First-principles data

the lanthanum gallium tungsten oxide LaGaWO6 (P21/c, #14) was studied in r2SCAN, where its cell volume per atom equals 12.9 Å³ per atom. Within PBEsol, Ir2Au3 (P4/nmm) is found to have a cell volume per atom of 15.8 Å³ per atom. Within PBEsol, Ti4Mn3Ga intermetallic (Im-3m, #229) is found to have a cell volume per atom of 13.3 Å³ per atom. Within r2SCAN+U, the titanium iridium fluoride TiIrF5 (R-3, #148) (spin-unpolarized) is found to have a cell volume per atom of 14.6 Å³ per atom. AlV2B2O8 (P21/c) was studied in HSE06, where its cell volume per atom equals 8.9 Å³ per atom. Within r2SCAN+rVV10, MgNb2RuSe6 (Pmn21) is found to have a cell volume per atom of 19.8 Å³ per atom. Within r2SCAN, V2Mn2Fe2GeSi4 (Ibam, #72) is found to have a cell volume per atom of 12.3 Å³ per atom. Within r2SCAN+rVV10, Pd2SnRuTe6 (P21/m) is found to have a cell volume per atom of 24.6 Å³ per atom. Within r2SCAN, Ca2RuIn intermetallic (Fm-3m, #225) is found to have a cell volume per atom of 23.6 Å³ per atom. Within r2SCAN+rVV10, Bi2NiSiS6 (P21/c, #14) is found to have a cell volume per atom of 23.2 Å³ per atom. Within r2SCAN+U, SrLaCuRuO6 (Pc) is found to have a cell volume per atom of 12.3 Å³ per atom. Within r2SCAN, Tl2Sn2TaO5 (P21/c) is found to have a cell volume per atom of 19.4 Å³ per atom. CoInO2(TeO3) (P21/c, #14) was studied in r2SCAN+U+rVV10, where its cell volume per atom equals 12.3 Å³ per atom. Within r2SCAN, TaFe2Rh intermetallic (P4/nmm, #129) is found to have a cell volume per atom of 13.8 Å³ per atom. Within r2SCAN+U+rVV10, the sodium nickel oxide NaNi3O6 (Cmcm, #63) is found to have a cell volume per atom of 11.3 Å³ per atom. Within r2SCAN+rVV10, the gold scandium oxide AuScO (Pbam, #55) is found to have a cell volume per atom of 14.8 Å³ per atom.